Computed values

crystal; case; theory; remark; result
wz-GaN:Zn,Zr with 8.33% Zn and 8.33% Zr as percentages of all cation sites; (0001) film, equibiaxial strain 0%, one SQS realization (Ga40Zn4Zr4N48), single polarization domain; r2SCAN meta-GGA; the same calculation in r2SCAN+rVV10 missed its lab check; piezoelectric constant d33,f of a clamped film (along its normal) 3.40 pm/V
low-density a-InGaZnO4 model with ρ = 5.53 g·cm⁻³; "O atom (of a hydroxyl; neighbours Zn at 1.96 Å (which has 4 O), Zn at 2.10 Å (4 O), Zn at 2.20 Å (5 O); H at 0.966 Å; 0.97 Å from the defect) at interstitial H (charge -1; as a hydroxyl; nearest metals Zn at 2.5 Å, Zn at 2.5 Å, Zn at 2.7 Å, Zn at 3.2 Å and Zn at 3.6 Å)"; r2SCAN meta-GGA; "not checked against measurements; a learned potential made the glass; it may ionize in a larger cell; metals trap two of the electrons, and in HSE06 such forms are almost never as stable as charge +1; includes a lasting rearrangement of the glass; without the cell's charged background, about 0.2 eV higher per unit of positive charge; with the core hole its sign may differ"; "initial-state O 1s binding-energy shift (relative to its element's mean in the defect-free film) 0.20 eV; initial-state O 1s binding-energy shift (relative to the same atom without the defect) 0.20 eV"